Calculated properties

Calculations on amorphous Ge35As30Se35 with r2SCAN+rVV10 (remark: a learned potential made the glass) yield an electronic dielectric constant of 11.3 and a static dielectric constant of 16.1.